First-principles data

compound & system & method & remark & stretching force constant between Pt and As (the 4 nearest As) [eV/Å²] \\
\hline
gallium(III) arsenide & Pt dopant on a Ga site, defect charge of -1 & HSE06 hybrid DFT & rough, as its electronic state depends on the k-points; the force constants are rough & 7.2 \\